{"formula": "gas-phase reaction SiCl3(NEt2) → SiHCl3 + EtN=CHMe", "xc": "ωB97M-V//PBE0-D3(BJ)", "remark": "not checked against measurements", "enthalpy of activation at 298 K (one step) [kJ mol⁻¹]": 286.6, "GTS − G_reactants at 298 K and 1 bar, single step [kJ mol⁻¹]": 287, "GTS − G_reactants at 500 K and 1 bar, single step [kJ mol⁻¹]": 287, "GTS − G_reactants at 700 K and 1 bar, single step [kJ mol⁻¹]": 288}
{"formula": "first intermediate in the aqueous cleavage of the Si-Si bond of Si(OH)-Si at a corner of a ten-atom cage cut from silicon and capped with H, as on a (111) face (a cluster model of silicon) by HF", "case": "3 further explicit waters, etchant at 1 mol/L, associative path; at this point: adduct", "xc": "B3LYP-D4/C-PCM", "length of the Si–Si bond to the leaving group [Å]": 2.478, "interatomic distance between Si and F in the new bond [Å]": 1.864, "∠(new bond, bond to LG) [deg]": 173}
{"formula": "the aqueous cleavage of the Si-H bond of Si(OH)F2-H by water", "case": "3 further explicit waters, in pure water, associative path", "xc": "LC-ωPBE-D3(BJ)/SMD//B3LYP-D4", "remark": "this method missed its lab check", "relative Gibbs energy of the pre-reactive complex (25 °C, separated reactants as zero) [kJ mol⁻¹]": 15.3, "free energy of the Si–O bond-forming transition state TS1 relative to the isolated reactants at 25 °C [kJ mol⁻¹]": 25.6, "Gibbs free energy of the intermediate (adduct) relative to the separated reactants at 25 °C [kJ mol⁻¹]": 20.2, "free energy of the second transition state (Si–H bond breaking with 3 hydrogen transfers) with respect to the isolated reactants at 25 °C [kJ mol⁻¹]": 75.6, "Gibbs energy ΔG of the post-reactive complex relative to the reactants at infinite separation (25 °C) [kJ mol⁻¹]": -77.6}
{"formula": "In-doped wurtzite AlN with In on 16.7% of cation sites", "case": "(0001) film at +1% biaxial strain, one quasi-random Al40In8N48 cell, single domain", "xc": "r2SCAN+rVV10", "remark": "this method missed its lab check", "d33,eff of a clamped film along the film normal [pm/V]": 4.61}
{"formula": "monoclinic Hf₀.₅Zr₀.₅O₂, space group P21/c, doped with lanthanum (18.8% of cation sites) and containing 4.69% compensating oxygen vacancies", "case": "stress-free, one quasi-random Hf13Zr13La6O61 cell", "xc": "LDA", "remark": "not checked against measurements; the monoclinic phase is strongly distorted", "average ion-clamped dielectric constant ε∞": 5.00}
{"formula": "F⁻-induced Si–N bond scission in Si(NH₂)₂F-NHSiH₃ (a cluster representing silicon nitride) in water", "case": "no further explicit waters, etchant at 1 mol/L, associative path", "xc": "DLPNO-CCSD(T)/CBS//B3LYP-D4 plus ωB97M-V/SMD solvation", "remark": "this method missed its lab check; with so few waters the separated reactants lie too high, so the etchant seems too reactive; ωB97M-V's Si-N barriers are far below those from measured etch rates", "Gibbs free energy of activation ΔG‡ at 25 °C for the greatest climb from the reactants or any previously reached minimum [kJ mol⁻¹]": 124.6, "log10(k_Eyring/s⁻¹) per bond at 25 °C with 1 mol/L etchant": -9.0}
{"formula": "hcp Ru(10-10) with one adsorbed Ru atom per cell", "case": "cut with its top layer 0.78 Å above the next, 92 Å² surface cell", "xc": "r²SCAN", "average Ru(ads)–Ru(substrate) bond distance [Å]": 2.51}
{"formula": "free-standing (-111) slab of monoclinic (P21/c) ZrO₂ with 5 cation layers", "case": "with 1 HCl taken up on each face per 44 Å² cell", "xc": "r2SCAN+rVV10", "remark": "not checked against measurements", "surface excess stress parallel to the cell edge of length 6.76 Å (positive values indicate tension) [N/m]": 2.55, "τ⊥ (surface stress normal to the 6.76 Å cell edge, tension positive) [N/m]": 2.15, "surface shear stress magnitude along the 6.76 Å cell vector [N/m]": 0.49}
{"formula": "the gas-phase reaction Sn(iBu)Cl3 → SnCl3 + iBu", "xc": "a collision-limit estimate on ωB97M(2)//PBE0-D3(BJ)", "remark": "not checked against measurements", "upper-bound log10 k(p→∞) at 200 °C, with k in s⁻¹": -12.1, "upper-bound log10 k(p→∞) at 300 °C, with k in s⁻¹": -6.4, "upper-bound log10 k(p→∞) at 400 °C, with k in s⁻¹": -2.5}
{"formula": "gas-phase dissociative ionization e⁻ + AlMe2(Me-amd) → AlMe(Me-amd)⁺ + CH3 + 2 e⁻", "case": "Me-amd: N,N'-dimethylacetamidinato", "xc": "B2GP-PLYP-D3(BJ)//ωB97X-D3(BJ)", "remark": "not checked against measurements", "thermochemical onset at 0 K [eV]": 8.45}
{"formula": "ion-pair production in the gas phase (e + TiF(NH₃) → Ti(NH₃)⁺ + F⁻ + e)", "xc": "r2SCAN-D4//ωB97X-D3(BJ)", "remark": "not checked against measurements; a ground state's spin is unsure", "thermochemical onset at 0 K [eV]": 8.25}
{"formula": "interstitial O at the Σ5 (310)[001] symmetric tilt grain boundary in fluorite CoSi2", "case": "most stable interstitial site, one solute atom per 0.89 nm²", "xc": "r²SCAN", "remark": "not checked against measurements", "segregation energy, E_seg, with the solute at an interstitial site in bulk CoSi₂ as reference (negative for attraction) [eV]": -1.50}
{"formula": "W", "sg": "#223", "case": "hydrogen interstitial migration, no tunneling, under 1 bar of H2, as if the solution stayed dilute and no compound formed", "xc": "RPBE + harmonic transition-state theory on rescaled r2SCAN geometries and vibrations", "remark": "the same calculation in r2SCAN missed its lab check on activation energies", "base-10 logarithm of the permeability in atoms per meter per second at 100 °C": 5.8, "base-10 logarithm of the permeability in atoms per meter per second at 400 °C": 11.7, "base-10 logarithm of the permeability in atoms per meter per second at 800 °C": 14.5}
{"formula": "near-interfacial O vacancy in the Al₂O₃/GaAs(001) heterostructure (Ga-terminated substrate)", "case": "0.1 Å into the amorphous Al2O3 from interface 1, the upper cation-terminated (001) face of GaAs against Al2O3, total charge 0, reaction: the O vacancy + H2 → 2 H on its cations", "xc": "RPBE", "remark": "one path at one site in one model; not checked against measurements", "ETS − EIS [eV]": 0.43, "energy of the transition state relative to the final state [eV]": 1.23, "EFS − EIS [eV]": -0.80}
{"formula": "4H-SiC", "sg": "P63mc", "case": "interstitial N next to interstitial N, 4H polytype, charge -1, spin 1/2, about C1 symmetry, nucleus: C with 4 Si at 1.82 to 1.94 Å, 2.36 Å from the atom with the most spin", "xc": "PBEsol on HSE06 geometries", "remark": "this charge is never the stable one", "carbon-13 contact hyperfine coupling [MHz]": 46.3, "anisotropic ¹³C HFC A_aniso (A∥ = A_iso + 2A_aniso) [MHz]": 6.00, "net unpaired spin inside the atomic Voronoi polyhedron [electrons]": 0.061}
{"formula": "amorphous Al2O3 with 7.2 OH per nm²", "case": "reaction [C5H5N]* + MoO2Cl2 → [C5H5N]·MoO2Cl2 at a full inhibitor layer of pyridine (bound by pyridine → pyridine*; 0.9 per nm²), 1.11 nm² cell, gas at 10 Pa", "xc": "transition-state theory on optB88-vdW//r2SCAN+rVV10", "remark": "not checked against measurements; one patch of a glass that a learned potential made; the slab has a lower form; with estimated vibrations", "lg(k/s⁻¹) for the reaction starting from the adsorbed state, 400 °C": 0.8}